DFT results

tetragonal BaCu2S2, gap: HSE06, wavelength: 589, thickness: 500 / an independent-particle absorption spectrum (r2SCAN, shifted to HSE06's gap) / calculated blueshift of the optical absorption onset from the electronic band gap 0.00 eV / index of refraction at 589 nm 2.87 / Δn(589 nm) 0.365
cadmium selenocyanate (Cd(SeCN)2) in P21/c, gap: HSE06, wavelength: 589, thickness: 500 / an independent-particle absorption spectrum (r2SCAN, shifted to HSE06's gap) / calculated blueshift of the optical absorption onset from the electronic band gap 0.14 eV / spread of the absorption onset energy E_onset between polarisations 0.19 eV
PdInGaTe4 in I-4, gap: own, wavelength: 589, thickness: 500 / r2SCAN+rVV10 / calculated blueshift of the optical absorption onset from the electronic band gap 0.27 eV / calculated Kane energy parameter of the lowest vertical band-to-band transition 1.18 eV / spread of the absorption onset energy E_onset between polarisations 0.10 eV / α(589 nm) 31.71 per μm / photovoltaic efficiency limit for an absorber thickness of 500 nm 26.4 %
LiAlSn2As4 in I-4, gap: G0W0, wavelength: 589, thickness: 100 / an independent-particle absorption spectrum (r2SCAN+rVV10, shifted to G0W0's gap) / calculated blueshift of the optical absorption onset from the electronic band gap 0.05 eV / index of refraction at 589 nm 3.76 / Δn(589 nm) 0.019
cadmium cyanamide (CdCN2) in R-3m, gap: HSE06, wavelength: 589, thickness: 500 / an independent-particle absorption spectrum (r2SCAN, shifted to HSE06's gap) / calculated blueshift of the optical absorption onset from the electronic band gap 1.14 eV / spread of the absorption onset energy E_onset between polarisations 0.16 eV / α(589 nm) 0.00 per μm / photovoltaic efficiency limit for an absorber thickness of 500 nm 0.0 % / index of refraction at 589 nm 2.07 / Δn(589 nm) 0.733
Ca4SnTe5 in I4/m, gap: HSE06, wavelength: 589, thickness: 500 / an independent-particle absorption spectrum (r2SCAN, shifted to HSE06's gap) / calculated blueshift of the optical absorption onset from the electronic band gap 0.08 eV / index of refraction at 589 nm 2.45 / Δn(589 nm) 1.040
CaZn2P2 in P-3m1, gap: HSE06, wavelength: 589, thickness: 500 / an independent-particle absorption spectrum (r2SCAN, shifted to HSE06's gap) / calculated blueshift of the optical absorption onset from the electronic band gap 1.10 eV / spread of the absorption onset energy E_onset between polarisations 0.18 eV / α(589 nm) 0.11 per μm / photovoltaic efficiency limit for an absorber thickness of 500 nm 7.6 % / index of refraction at 589 nm 3.38 / Δn(589 nm) 0.015
KBOC (K3B6O10Cl) in R3m, gap: HSE06, wavelength: 532, thickness: 500 / an independent-particle absorption spectrum (r2SCAN, shifted to HSE06's gap) / calculated blueshift of the optical absorption onset from the electronic band gap 0.09 eV / spread of the absorption onset energy E_onset between polarisations 0.09 eV / α(532 nm) 0.00 per μm / photovoltaic efficiency limit for an absorber thickness of 500 nm 0.0 % / index of refraction at 532 nm 1.58 / Δn(532 nm) 0.041 [experiment: size of the birefringence 0.0464 (single crystal, at 1064 nm, minimum deviation)]
SrSb in P63/mmc, gap: own, wavelength: 589, thickness: 500 / r²SCAN / calculated blueshift of the optical absorption onset from the electronic band gap 0.35 eV / calculated Kane energy parameter of the lowest vertical band-to-band transition 1.19 eV / spread of the absorption onset energy E_onset between polarisations 0.40 eV / α(589 nm) 30.01 per μm / photovoltaic efficiency limit for an absorber thickness of 500 nm 0.7 % / index of refraction at 589 nm 2.65
LaNbN2S in P4mm, gap: HSE06, wavelength: 589, thickness: 500 / an independent-particle absorption spectrum (PBE, shifted to HSE06's gap) / calculated blueshift of the optical absorption onset from the electronic band gap 0.32 eV / spread of the absorption onset energy E_onset between polarisations 0.83 eV
SrHg(SCN)4 in I222, gap: HSE06, wavelength: 589, thickness: 500 / an independent-particle absorption spectrum (r2SCAN, shifted to HSE06's gap) / calculated blueshift of the optical absorption onset from the electronic band gap 0.17 eV / spread of the absorption onset energy E_onset between polarisations 0.28 eV / α(589 nm) 0.00 per μm / photovoltaic efficiency limit for an absorber thickness of 500 nm 2.0 % / index of refraction at 589 nm 2.02 / Δn(589 nm) 0.600
RhSbTe in P213, gap: own, wavelength: 589, thickness: 500 / r²SCAN / calculated blueshift of the optical absorption onset from the electronic band gap 0.26 eV / calculated Kane energy parameter of the lowest vertical band-to-band transition 0.32 eV / spread of the absorption onset energy E_onset between polarisations 0.00 eV / α(589 nm) 60.67 per μm / photovoltaic efficiency limit for an absorber thickness of 500 nm 13.4 % / index of refraction at 589 nm 5.30
cubic K2TeCl6 in Fm-3m, gap: HSE06, wavelength: 589, thickness: 500 / an independent-particle absorption spectrum (r2SCAN+rVV10, shifted to HSE06's gap) / calculated blueshift of the optical absorption onset from the electronic band gap 0.31 eV / spread of the absorption onset energy E_onset between polarisations 0.00 eV / α(589 nm) 0.00 per μm / photovoltaic efficiency limit for an absorber thickness of 500 nm 1.4 % / Abbe number (νd) 11.1
Cs2ScInBr6 in Fm-3m, gap: G0W0, wavelength: 589, thickness: 500 / an independent-particle absorption spectrum (r2SCAN+rVV10, shifted to G0W0's gap) / calculated blueshift of the optical absorption onset from the electronic band gap 0.13 eV / index of refraction at 589 nm 1.89 / Δn(589 nm) 0.000
RbKSe2 in P-62m, gap: HSE06, wavelength: 480, thickness: 500 / an independent-particle absorption spectrum (r2SCAN+rVV10, shifted to HSE06's gap) / calculated blueshift of the optical absorption onset from the electronic band gap 2.15 eV / α(480 nm) 0.78 per μm / photovoltaic efficiency limit for an absorber thickness of 500 nm 6.8 % / index of refraction at 480 nm 2.00 / Δn(480 nm) 0.481
NaCuHfSe3 in Cmcm, gap: HSE06, wavelength: 589, thickness: 500 / an independent-particle absorption spectrum (r2SCAN, shifted to HSE06's gap) / calculated blueshift of the optical absorption onset from the electronic band gap 0.06 eV / index of refraction at 589 nm 3.26 / Δn(589 nm) 0.787
KMg4As3 in R-3m, gap: HSE06, wavelength: 589, thickness: 500 / an independent-particle absorption spectrum (PBE, shifted to HSE06's gap) / calculated blueshift of the optical absorption onset from the electronic band gap 0.09 eV / spread of the absorption onset energy E_onset between polarisations 0.41 eV / α(589 nm) 2.20 per μm / photovoltaic efficiency limit for an absorber thickness of 500 nm 27.1 %
YSeCl in Pmmn, gap: HSE06, wavelength: 589, thickness: 500 / an independent-particle absorption spectrum (r2SCAN+D4, shifted to HSE06's gap) / calculated blueshift of the optical absorption onset from the electronic band gap 0.62 eV / spread of the absorption onset energy E_onset between polarisations 0.19 eV / α(589 nm) 0.00 per μm / photovoltaic efficiency limit for an absorber thickness of 500 nm 0.2 % / index of refraction at 589 nm 2.26 / Δn(589 nm) 0.316
Ba2CdI3Br3 in P31m, gap: HSE06, wavelength: 589, thickness: 500 / an independent-particle absorption spectrum (r2SCAN+rVV10, shifted to HSE06's gap) / calculated blueshift of the optical absorption onset from the electronic band gap 0.14 eV / spread of the absorption onset energy E_onset between polarisations 0.08 eV / α(589 nm) 0.00 per μm / photovoltaic efficiency limit for an absorber thickness of 500 nm 3.3 % / index of refraction at 589 nm 2.18 / Δn(589 nm) 0.102
LuGaF6 in R-3, gap: HSE06, wavelength: 589, thickness: 500 / an independent-particle absorption spectrum (r2SCAN, shifted to HSE06's gap) / calculated blueshift of the optical absorption onset from the electronic band gap 0.14 eV / spread of the absorption onset energy E_onset between polarisations 0.01 eV / α(589 nm) 0.00 per μm / photovoltaic efficiency limit for an absorber thickness of 500 nm 0.0 % / index of refraction at 589 nm 1.43 / Δn(589 nm) 0.001
indium(III) bromide (InBr3) in C2/m, gap: G0W0, wavelength: 230, thickness: 500 / an independent-particle absorption spectrum (r2SCAN+rVV10, shifted to G0W0's gap) / calculated blueshift of the optical absorption onset from the electronic band gap 0.13 eV / spread of the absorption onset energy E_onset between polarisations 0.14 eV / α(230 nm) 22.13 per μm / photovoltaic efficiency limit for an absorber thickness of 500 nm 0.0 % / index of refraction at 230 nm 2.52 / Δn(230 nm) 0.140
MgIn2SnP4 in I-4, gap: G0W0, wavelength: 589, thickness: 500 / an independent-particle absorption spectrum (r2SCAN+rVV10, shifted to G0W0's gap) / calculated blueshift of the optical absorption onset from the electronic band gap 0.05 eV / spread of the absorption onset energy E_onset between polarisations 0.06 eV
TlCuThTe3 in Cmcm, gap: HSE06, wavelength: 589, thickness: 500 / an independent-particle absorption spectrum (r2SCAN+rVV10, shifted to HSE06's gap) / calculated blueshift of the optical absorption onset from the electronic band gap 0.31 eV / index of refraction at 589 nm 3.75 / Δn(589 nm) 0.303